Calculated properties

When Co4Ti3Ni (space group No. 229) is calculated with PET-OMat-S (machine-learned potential), the volume is 12.3 Å³ per atom.

We ran rVV10 on Te2O2I7F (space group P1) and found that its volume is 36.6 Å³ per atom.